Computed values

Formula & Symmetry & System & Theory & Remark & Result & expt. \\
\hline
nickeline (NiAs) & P6$_{3}$/mmc, hexagonal & +1% biaxial strain in the (0001) plane & DFT-LDA & doubtful & mean Fermi velocity 5.355 10⁵ m/s & - \\
orthorhombic Sn$_{2}$CuAg & Pmm2, orthorhombic & - & r2SCAN meta-GGA & doubtful & mean Fermi velocity 9.638 10⁵ m/s & - \\
WMo3 & P4/mmm & - & DFT (PBEsol) & - & mean Fermi velocity 4.876 10⁵ m/s; shear modulus (Hill average) 132.9 GPa; Young's modulus (Hill average) 346.2 GPa; elastic constant C11 507.4 GPa; elastic constant C12 185.3 GPa; elastic constant C13 184.6 GPa & - \\
TiAl3-type Ga$_{3}$Ta & - & +1.2% biaxial strain in the (001) plane & DFT (PBEsol) & doubtful & mean Fermi velocity 3.645 10⁵ m/s; Drude plasma energy (mean over directions) 2.733 eV; Drude plasma energy (in the basal plane) 2.792 eV; Drude plasma energy (along c) 2.610 eV; resistivity times mean free path, ρλ (mean over directions) 33.40 10⁻¹⁶ Ω m²; resistivity times mean free path, ρλ (in the basal plane) 34.76 10⁻¹⁶ Ω m² & - \\
alpha-Ta$_{2}$C & P$\bar{3}$m1, trigonal & -3.6% biaxial strain in the (0001) plane, other dimensions held & WC & doubtful & mean Fermi velocity 3.898 10⁵ m/s & - \\
cubic Ag & Fm$\bar{3}$m, cubic & +1.5% shear strain between [110] and [001] & r2SCAN meta-GGA & - & mean Fermi velocity 14.68 10⁵ m/s; Drude plasma energy (mean over directions) 9.327 eV; resistivity times mean free path, ρλ (mean over directions) 8.524 10⁻¹⁶ Ω m²; shear stress 0.324 GPa & unstrained Ag (Fm-3m): plasma energy 9.2 eV (optical constants) \\
tetragonal AlMoTaTi & P4mm, tetragonal & - & r2SCAN meta-GGA & doubtful & mean Fermi velocity 2.746 10⁵ m/s; resistivity times mean free path, ρλ (along c) 18.41 10⁻¹⁶ Ω m² & - \\
hcp La & - & - & DFT (PBEsol) & - & mean Fermi velocity 3.583 10⁵ m/s; shear modulus (Hill average) 13.05 GPa; Young's modulus (Hill average) 33.72 GPa; elastic constant C11 47.61 GPa; elastic constant C12 10.60 GPa; elastic constant C13 19.22 GPa & La (dhcp, P63/mmc): shear modulus 14.9 GPa, Young's modulus 38 GPa \\
cubic InLi & Pm$\bar{3}$m, cubic & - & DFT (PBE) & doubtful & mean Fermi velocity 12.26 10⁵ m/s & - \\
cubic In$_{2}$Ga & Fm$\bar{3}$m, cubic & on the lattice of PtIn2 & DFT (PBEsol) & doubtful & mean Fermi velocity 12.61 10⁵ m/s & - \\
hexagonal close-packed Zn & - & - & PBEsol+D3(BJ) & - & mean Fermi velocity 14.11 10⁵ m/s; Drude plasma energy (mean over directions) 9.346 eV; Drude plasma energy (in the basal plane) 8.165 eV; Drude plasma energy (along c) 11.35 eV; resistivity times mean free path, ρλ (mean over directions) 9.002 10⁻¹⁶ Ω m²; resistivity times mean free path, ρλ (in the basal plane) 11.19 10⁻¹⁶ Ω m² & plasma energy 10 eV, plasma energy 10.01 eV \\
cubic Pb$_{3}$La & Pm$\bar{3}$m, cubic & at 8 GPa & r2SCAN+D3(BJ) & doubtful & mean Fermi velocity 6.028 10⁵ m/s & - \\